Within r²SCAN+rVV10, C13H22O5 (space group P-1) is found to have an electron effective mass of 28.00 m0.
orthorhombic Cs2NiRh2Se4 (space group Fmmm) was studied in r²SCAN+rVV10, where its electron effective mass equals 4.40 m0.
triclinic C18H17NO3S (space group P-1) was studied in r²SCAN+rVV10, where its electron effective mass equals 3.70 m0.
K2BiInO4 (space group P2/m) was studied in r2SCAN, where its electron effective mass equals 0.58 m0.